(101) surface of α-cristobalite SiO₂ with NH₂ at a coverage of 4.9 nm⁻², O atom (in CHO; bonded to C, and to Si of the surface) of reacted CO (turned into CH2NO (with NH2 from the slab, on Si)), 0.61 nm⁻² coverage / HSE06 ΔSCF on r2SCAN+rVV10 geometries (remark: not checked against measurements; one of several forms of this termination; the surface is metastable, as it has a lower form; other products may be lower) / O 1s XPS chemical shift referenced to the O atom bonded to C in the free CO molecule: -5.21 eV
Mo (space group Im-3m), Si-N pair (Si on Mo's site and interstitial N), 108-site supercell, 2.72 Å apart, sharing no host neighbours, N beside 5 Mo / r²SCAN (remark: not checked against measurements; the interaction reaches far, so further shells and periodic images may matter) / pair binding energy (positive when binding is favorable): -0.344 eV
H diffusion along the Σ11 (113)[1-10] symmetric tilt grain boundary in fcc Ir / GGA-PBEsol (remark: the same calculation in r2SCAN missed its lab check) / E_segr vs the solute in its ground-state site in bulk Ir (<0 = bound): -0.38 eV
Si–H-terminated 4H-SiC(0001) (one H on each outermost Si), recoil ejection of H from the surface, hydrogen at the very top of the slab, attached through 1 H–Si bond, recoiling perpendicularly outward, 0 K, 0.98 nm² cell / HSE06 on r2SCAN geometries (remark: not checked against measurements) / vertical dissociation energy for removing a neutral hydrogen atom at fixed geometry: 3.90 eV
hydroxylated α-Al₂O₃(0001) surface with 15.3 bridging OH groups per nm², O atom (bonded to C and Nb; accepting 2 H bonds from O; one of 5 alike) of intact adsorbed Nb(OEt)5, 0.73 nm⁻² coverage / r2SCAN ΔSCF on r2SCAN+rVV10 geometries (remark: not checked against measurements) / core-level O 1s binding-energy shift (relative to O bonded to C and Nb in gaseous Nb(OEt)5): -0.84 eV / initial-state part of the O 1s shift (relative to O bonded to C and Nb in gaseous Nb(OEt)5): -0.16 eV / final-state (screening) part of the O 1s shift (relative to O bonded to C and Nb in gaseous Nb(OEt)5): -0.68 eV
homogeneous gas reaction in which VCl₄ and SiH(CH₃)₃ swap ligands to yield VHCl₃ and SiCl(CH₃)₃ / ωB97M-V//ωB97X-D3(BJ) / Eckart tunneling correction factor for the highest transition state at 100 °C: 1 / Eckart tunneling correction factor for the highest transition state at 200 °C: 1 / Eckart tunneling correction factor for the highest transition state at 300 °C: 1 / Eckart tunneling correction factor for the highest transition state at 400 °C: 1
amorphous In-Ga-Zn oxide (In:Ga:Zn = 3:1:1), O atom (bonded to 1 In, 1 Ga and 2 Zn; 3.80 Å from the defect) at interstitial H (charge -1; as a hydroxyl; nearest metals Zn at 2.3 Å, In at 2.4 Å, In at 2.5 Å, In at 3.0 Å and In at 3.2 Å) / r²SCAN (remark: such values missed their lab check; a learned potential made the glass; it may ionize in a larger cell; metals trap two of the electrons, and in HSE06 such forms are almost never as stable as charge +1) / ¹⁷O quadrupole coupling constant (C_Q): -2.42 MHz / EFG tensor asymmetry: 0.86
thermal ALD of TiSi2 on Si/Ti-terminated C54-TiSi2(131) (axes a < b < c) from TiI4, then Si3H8, doses: 10 Pa for 2 s then 100 Pa for 10 s, with 5 s purges / a mean-field microkinetic model on r2SCAN+rVV10//rev-vdW-DF2 (worse than guessing on published processes) (remark: this model missed its lab check; some by-products' volatility is assumed) / ALD window start temperature (temperature scan 50 to 400 °C): 375 °C / upper edge of the ALD window within the scanned range of 50 to 400 °C: 400 °C
monoclinic zirconium dioxide, Tc_Zr center, charge +2, spin 1/2, about C1 symmetry, nucleus: O with 1 Tc at 1.99 Å and 3 Zr at 2.24 to 2.44 Å, 1.99 Å from the atom with the most spin / HSE / oxygen-17 hyperfine interaction tensor eigenvalue closest to zero: 4.82 MHz / ¹⁷O HFC principal value Aii (second largest in magnitude): 10.1 MHz / ¹⁷O principal hyperfine coupling constant (largest in magnitude): -22.2 MHz / core-polarization contribution to the ¹⁷O isotropic hyperfine coupling constant: 4.61 MHz
Re at the Σ3 (112)[1-10] symmetric tilt grain boundary in fcc Cu, one solute atom per 0.63 nm² / r²SCAN (remark: not checked against measurements) / surface binding energy of the solute relative to a substitutional site in bulk Cu, negative for binding, for the site inherited from the cleaved boundary: 0.59 eV
clean silicon (111)-2×2 with adatoms, band of the bend of SiH bonded to four Si (2 modes per cell) at the reacting site after the step BH3(g) → BH2* + H* (at an adatom and the nearest rest atom (bare Si and bare Si)), cell covering 1.5 square nanometres / rev-vdW-DF2 (remark: not checked against measurements; the product may have lower forms) / surface-normal component of the infrared intensity per cell: 0.0 km/mol
CH₂CHNH₂* dissociation to CHCHNH₂* and H* on NiSi(010) with mixed Ni/Si termination (indexed with b < a < c) / harmonic transition-state theory on RPBE//rev-vdW-DF2 / 200 °C forward rate constant, log10(k/s⁻¹): -1.9 / 300 °C forward rate constant, log10(k/s⁻¹): 0.8 / 400 °C forward rate constant, log10(k/s⁻¹): 2.7 / log10 of the reverse rate constant in s⁻¹ at 300 °C, per site at unit coverages: 5.0 / base-10 logarithm of the reactive sticking coefficient at 300 °C: -7.1
cubic scandia, v_Sc center, on Sc bonded to 6 O at 2.12 Å on average, magnetization 0 μB per cell at charge -1 and 1 μB per cell at charge -2, not the lowest-energy form at charge -2 / HSE06 + one-dimensional multiphonon theory (remark: one charge is never the lowest (negative U); a lower electronic state was found; the carrier changes its orbital on the way; one vibration describes it poorly; other routes probably dominate; such values missed their lab check badly, and real capture can be far faster) / hole capture cross section by direct multiphonon emission at 300 K for the defect in charge state -2: 3.2e-16 cm² / hole capture cross section by direct multiphonon emission at 150 K for the defect in charge state -2: 4.1e-19 cm² / direct multiphonon hole capture coefficient at 300 K for the defect in charge state -2: 1.4e-09 cm³/s / local Arrhenius activation energy of the cross-section for capturing a hole at charge -2, near 300 K: 0.17 eV
N₂H₄ on Ru(0001) with 1.9 preadsorbed MeCp ligands per nm², 1.59 nm² of surface per periodic cell / rev-vdW-DF2 (remark: this method missed its lab check on clean surfaces) / adsorption energy ΔE_ads (exothermic negative): -1.13 eV
H₂* → 2 H* on Al-terminated Al₃Ta(110) at 17.2 Al nm⁻² precoverage, 1.4 nm² of surface per periodic cell / rev-vdW-DF2 / H···H distance in the TS, breaking bond: 1.33 Å / magnitude of the imaginary frequency at the transition state in the rigid-slab approximation: 1072 cm-1 / net atomic Bader charges summed over the adsorbate in the transition state: -1.00 e / ΔZPE‡ (forward): -0.08 eV
unfunctionalized ZrN(100), ordered monolayer of the phosphonic acid C4H11O3P (R-PO(OH)2 → RPO3H* + ½ H2, R = butyl), molecular coverage 3.18 nm⁻², 1 per periodic cell / optB88-vdW on rev-vdW-DF2 geometries (remark: not checked against measurements) / grafting energy per molecule from the vapour onto the ungrafted surface (favourable when negative): -4.50 eV
interstitial Bi in amorphous Ta₄N, inserted into the largest voids, then relaxed, average over sites / r²SCAN (remark: not checked against measurements; a learned potential made the glass) / solution energy referenced to bulk Bi: 1.11 eV
unpassivated monoclinic HfO₂(1̄11) surface, reaction SiMe2(NMe2)2 → SiMe2(NMe2)* + NMe2* (dissociative adsorption), cell cross-section 1.31 nm² parallel to the surface / HSE06-D3(BJ)//r2SCAN+rVV10 (remark: r2SCAN+rVV10 missed its lab check on barriers) / barrier height referenced to the adsorbed state: 0.48 eV / activation energy of the reverse reaction: 0.52 eV / overall activation energy, largest rise from any state to a later one: 0.48 eV
In adatom on a freestanding 1T-phase ZrSe₂ monolayer / r2SCAN+rVV10 + SOC (remark: a shallow level, mostly set by the cell's size; depends on the cell's size; such values missed their lab check) / (+/0) thermodynamic transition level above the valence band edge: 0.51 eV / (+/0) thermodynamic transition level below the conduction band edge: 0.18 eV / (+1/0) charge transition level relative to the vacuum level: -5.32 eV
a-InGaZnO (In:Ga:Zn = 3:2:1), O atom (bonded to 1 Ga and 3 Zn at 1.85 to 2.17 Å), quenched sample no. 6, free of defects / r2SCAN with semicore states (remark: such values missed their lab check; a learned potential made the glass) / ¹⁷O quadrupole coupling constant (C_Q): 3.70 MHz
SiH3SiHSiH3 adsorbed on Si-terminated PtSi(011) (axes b < a < c) precovered with 3.8 CH3 per nm², 1.58 nm² of surface per periodic cell / rev-vdW-DF2 / minimum Si(ads)-Si(surf) bond distance: 2.36 Å / maximum Si-H bond length within the adsorbate: 1.50 Å / maximum Si–Si bond distance in the adsorbate: 2.36 Å
reaction Ni(CO)4* → Ni(CO)3* + CO* on Ni-terminated δ-Ni2Si(100) (axes b < a < c) precovered with 7.6 H per nm², 1.05 nm² of surface per periodic cell / RPBE//rev-vdW-DF2 (remark: the layer rearranges into a higher form than its reference, and a lower one may exist; an adsorbed state may be short-lived; it may split as it lands; the barrier may be too high, as the path starts above the reactants' lowest state) / transition-state energy relative to the adsorbed reactant: 0.55 eV
amorphous In-Ga-Zn oxide (In:Ga:Zn = 1:2:1), O atom (bonded to 1 In and 2 Ga; 3.18 Å from the defect) at an O vacancy holding two H (charge 0; as two H on metals; the missing O was bonded to 1 In, 1 Ga and 1 Zn; nearest metals Zn at 1.8 Å, Ga at 2.1 Å, In at 2.6 Å, Ga at 3.1 Å and Ga at 3.2 Å) / HSE06 on r2SCAN geometries (remark: such values missed their lab check; a learned potential made the glass) / ¹⁷O quadrupole coupling constant (C_Q): 5.39 MHz
fluorinated wurtzite ZnO(10-10), with 11.9 F per nm², surface Zn atom (bonded to 3 F and O, and to Cl of the adsorbate; 1.3 Å below the adsorbate-free surface's top heavy atom) beside reacted AlMe2Cl (split into C2H6Al (on F, O and Zn) and Cl (on Zn)), coverage 0.75 per nm² / PBEsol ΔSCF on r2SCAN+rVV10 geometries (remark: its lab check passed, but had no case like this; the surface is metastable, as it has a lower form; other products may be lower) / XPS chemical shift of Zn 2p3/2 from the substrate component: 0.52 eV